DFT results

PBE run on ferroelectric LiNbO3 (space group R3c) finished: calculated energy gap = 3.45 eV [lab value: band gap = 4.0 eV (trigonal)]
LDA run on TaZrS4 (space group P2/m, #10), 2D sheet, 1 layer finished: calculated energy gap = 0.00 eV
SevenNet-0 (machine-learned potential) run on CrFeTe2(11-20) surface (space group P-3m1, #164), 4.0 Å film finished: surface energy σ = 0.19 J m-2
PET-OMAD-S (machine-learned potential) run on InAlS3(10-10) surface (space group P63/mmc, #194), 10.2 Å film finished: surface energy σ = 0.37 J m-2
r²SCAN run on CuPt-ordered InGaSb2 (space group R3m, #160), point defect Sn_{In}, 14.3% Sn finished: DOS within ~0.4 eV of EF = 0.123 states/eV per atom
PBEsol run on TaGe2 (space group P6222), (0001) surface, 6.7 Å film finished: ⟨dNN⟩ = 2.653 Å, slab thickness d between the centres of the outermost atoms = 4.805 Å, shortest interatomic contact = 2.568 Å
r²SCAN run on ThNiIn(10-10) surface (space group P-62m, #189), 6.3 Å film finished: DOS within ~0.2 eV of EF = 1.078 states/eV per atom
PET-OMat-S (machine-learned potential) run on Ni2SSe (space group P-6m2, #187) finished: elastic stiffness constant C44 = 7.85 GPa, Hill-averaged Poisson ratio = 0.434
SevenNet-0 (machine-learned potential) run on LaYNb2O8 (space group C2, #5) finished: ΘD (elastic) = 365.4 K
PBEsol run on LuSc2N3 (space group P-3m1), (10-10) surface, 5.6 Å film finished: surface energy σ = 3.37 J m-2
LDA run on GeSi3 (space group C2/m) finished: ΘD (elastic) = 538.1 K
PBEsol run on SnSiO4 (space group P21, #4), point defect Bi_{Sn}, 1 in 4 finished: cell spin magnetic moment = 1 μ_B, highest spin moment of any atom = 0.173 μ_B
PBE0@PBE run on WMoS3Te (space group Pm, #6), 2D sheet, 2 layers (remark: doubtful) finished: electron affinity (EA) = 4.60 eV
PBE run on Cd3Zn2Se4Te (space group Cm, #8) finished: shortest interatomic contact = 2.488 Å
LDA run on Nb (space group Im-3m) finished: DOS within ~0.2 eV of EF = 1.459 states/eV per atom, mean Fermi speed = 5.807 10⁵ m/s
r²SCAN run on Sn2SeS3 (space group P1, #1) finished: conduction-band effective mass = 0.35 m_e